Simulation summary

Compound & Space group & Theory & Magnetic moment per atom [μB per atom] \\
\hline
Cs2 Ga1 Li3 O4 & Ibam & r2SCAN & 0.00 \\
GdThN2 & R-3m & r2SCAN & 0.00 \\